First-principles data

Ir2Si on Si(111), with segregated Sc / r2SCAN meta-GGA / interface energy: -0.97 J/m²
LaGe on GaAs(001) / r2SCAN meta-GGA / interface energy: -0.73 J/m²
YSn₃/Ge(100) Schottky junction / r2SCAN meta-GGA / interface energy: 0.27 J/m²
HfNi₂Si₂/ZnS(110) Schottky junction / r2SCAN meta-GGA / interface energy: 0.89 J/m²